Calculated properties

1. wurtzite GaN in P63mc, Al on Ga's site next to a vacancy of Ga, charge -3, C1 symmetry, local vibrational mode: the 5th highest of 5 found about its light atoms, in a phonon gap: r2SCAN meta-GGA share of the mode's kinetic energy (on the defect's Al) 0.50, share of the mode's kinetic energy (on an N 1.91 Å from the defect's Al) 0.07, share of the mode's kinetic energy (on a nearby Ga) 0.06, share of the mode's kinetic energy (on an N 1.92 Å from the defect's Al) 0.04, share of the mode's kinetic energy (on an N 1.79 Å from the defect's Al) 0.04, angle of the motion from the c axis (for the defect's Al) 28 degrees
2. hexagonal La2O3 in P-3m1, Zr on La's site next to interstitial H, charge 0, C1 but nearly Cs symmetry, local vibrational mode: the 3rd highest of 5: r2SCAN meta-GGA (remark: the structure may be metastable in r2SCAN) share of the mode's kinetic energy (on the defect's H) 0.89, share of the mode's kinetic energy (on an O 2.55 Å from the defect's H) 0.02, share of the mode's kinetic energy (on an O 2.54 Å from the defect's H) 0.02, angle of the motion from the c axis (for the defect's H) 3 degrees
3. alpha-alumina, C–Si complex (CO–SiAl), charge +1, C1 symmetry, local vibrational mode: the only one, shared by the defect's C and Si: r2SCAN meta-GGA share of the mode's kinetic energy (on the defect's C) 0.68, share of the mode's kinetic energy (on the defect's Si) 0.21, angle of the motion from the c axis (for the defect's C) 53 degrees
4. 4H-silicon carbide, Mg–Ti complex (MgSi–TiSi), 4H polytype, charge -1, C1 symmetry, local vibrational mode: the 2nd highest of 4, mostly of atoms other than the defect's Mg, in a phonon gap: r2SCAN meta-GGA share of the mode's kinetic energy (on a C 2.07 Å from the defect's Mg) 0.55, share of the mode's kinetic energy (on the defect's Mg) 0.07
5. cubic aluminum arsenide, C–Te complex (CAs–TeAs), charge 0, Cs symmetry, local vibrational mode: the 6th highest of 13 found about its light atoms, mostly of atoms other than the defect's C, in a phonon gap: r2SCAN meta-GGA (remark: further local modes may be missing) share of the mode's kinetic energy (on an Al 2.03 Å from the defect's C, the higher in share of 2 such) 0.19, share of the mode's kinetic energy (on an Al 2.03 Å from the defect's C, the lower in share of 2 such) 0.14, share of the mode's kinetic energy (on an Al 2.00 Å from the defect's C) 0.07, share of the mode's kinetic energy (on a nearby As, the higher in share of 2 such) 0.03, share of the mode's kinetic energy (on a nearby As, the lower in share of 2 such) 0.02
6. w-aluminum nitride, B–Mg complex (BAl–MgAl), charge 0, Cs symmetry, local vibrational mode: the 2nd highest of 3: r2SCAN meta-GGA (remark: may lie within the host's longitudinal optical band) share of the mode's kinetic energy (on the defect's B) 0.51, share of the mode's kinetic energy (on an N 1.55 Å from the defect's B, the higher in share of 2 such) 0.09, share of the mode's kinetic energy (on an N 1.55 Å from the defect's B, the lower in share of 2 such) 0.09, share of the mode's kinetic energy (on an N 1.47 Å from the defect's B) 0.06, angle of the motion from the c axis (for the defect's B) 89 degrees
7. 2H-tungsten disulfide in P63/mmc, Mo–H complex (Mo_{W}–H_{i}), 2H polytype, at the measured lattice, charge +1, Cs symmetry, local vibrational mode: the 3rd highest of 5: r2SCAN meta-GGA share of the mode's kinetic energy (on the defect's H) 0.95, angle of the motion from the c axis (for the defect's H) 0 degrees
8. diamond-cubic Ge in Fd-3m, Al on Ge's site next to interstitial O, at the measured lattice, charge -1, Cs symmetry, local vibrational mode: the highest of 4, shared by the defect's Al and O: r2SCAN meta-GGA share of the mode's kinetic energy (on the defect's O) 0.81, share of the mode's kinetic energy (on the defect's Al) 0.16, share of the mode's kinetic energy (on a Ge 1.75 Å from the defect's O) 0.03, angle of the motion from a ⟨111⟩ direction (for the defect's O) 4 degrees